According to r2SCAN+rVV10, a free-standing 2D crystal of MoSeTe in P6_3mc, hexagonal (3-layer) (remark: doubtful) has a CBM depth below vacuum of 5.60 eV.
According to HSE06@PBE, a free-standing 2D crystal of In2SeS in P6_3mc, hexagonal (2-layer) (remark: doubtful) has a CBM depth below vacuum of 4.60 eV.
According to DFT-PBE, the (1 1 1) face of cubic BaCl2 (thickness t = 17.1 Å) has a CBM depth below vacuum of 1.76 eV.
According to PBE0@PBE, the (0 1 0) face of Al3AsSb2 in Imm2, orthorhombic (thickness t = 6.3 Å) has a CBM depth below vacuum of 4.54 eV.
At the RPBE level, the (1 1 0) face of zinc-blende BSb (thickness t = 9.3 Å) shows a CBM depth below vacuum of 4.35 eV.
At the DFT-PBE level, the (110) surface of MgO in Fm-3m (19.3 Å film) shows a CBM depth below vacuum of 2.52 eV. In the lab, MgO (Fm-3m) shows an electron affinity of 1 eV.
At the PBE0@PBE level, the (0001) face of alpha-quartz GeO2 in P3_221, trigonal (thickness t = 5.7 Å) shows a CBM depth below vacuum of 5.29 eV.
According to HSE06@PBE, a free-standing 2D crystal of In2SSe2 in Cm, monoclinic (layer number N = 1) (remark: doubtful) has a CBM depth below vacuum of 5.09 eV.
At the r2SCAN+rVV10 level, a free-standing 2D crystal of PbBr2 in P6_3mc, hexagonal (2-layer) shows a CBM depth below vacuum of 4.12 eV.
At the HSE06@PBE level, the (1 1 0) face of NbLuO4 in I4_1/amd, tetragonal (thickness t = 10.1 Å) shows a CBM depth below vacuum of 2.95 eV.
At the DFT-PBEsol level, a sheet of Bi4S3Te3 shows a CBM depth below vacuum of 5.17 eV.
At the DFT-r2SCAN level, the (11-20) face of Zn3MgS2Se2 in P3m1, trigonal (thickness t = 10.0 Å) shows a CBM depth below vacuum of 3.46 eV.
At the DFT-PBE level, the (1 0 0) face of GaIn2PAs2 in Imm2, orthorhombic (thickness t = 4.2 Å) shows a CBM depth below vacuum of 3.61 eV.
At the r2SCAN+rVV10 level, the (0 1 0) face of AlGa3N3P in Cm, monoclinic (thickness t = 5.0 Å) shows a CBM depth below vacuum of 3.86 eV.
According to DFT (LDA), a thin film exposing the (11-20) face of Ga2NAs (around 7 Å in thickness, indices relative to the ordered structure's axes) has a CBM depth below vacuum of 4.60 eV.
At the DFT-PBE level, a thin film exposing the (110) face of TlAs (about 9 Å thick, with phosphorus in place of the outermost arsenic) shows a CBM depth below vacuum of 4.57 eV.
According to DFT-r2SCAN, the (0001) face of rhombohedral Bi in R-3m, rhombohedral (thickness t = 3.9 Å) has a CBM depth below vacuum of 4.10 eV.
At the PBE+D3 level, a free-standing 2D crystal of Sb2Te2Se shows a CBM depth below vacuum of 4.13 eV.
According to DFT-PBE, the (1 0 0) face of In2TeS in Pmn2_1, orthorhombic (thickness t = 6.4 Å) has a CBM depth below vacuum of 4.89 eV.
According to DFT-r2SCAN, the (11-20) surface of NaYS2 in R-3m (8.0 Å film) has a CBM depth below vacuum of 2.36 eV.
According to DFT-PBEsol, the (0 1 0) face of Sn3SeTe2 in C2/m, monoclinic (thickness t = 13.1 Å) has a CBM depth below vacuum of 4.09 eV.
At the PBE0@PBE level, a sheet of Sn2SSe in Pmc21 (1 layer) shows a CBM depth below vacuum of 2.76 eV.
According to BLYP, the (11-20) face of CdPbSSe in R3m, rhombohedral (thickness t = 8.5 Å) has a CBM depth below vacuum of 3.25 eV.
According to HSE06@PBE, the (1 0 0) face of SnMg2SiN4 in I-4, tetragonal (thickness t = 4.7 Å) has a CBM depth below vacuum of 3.54 eV.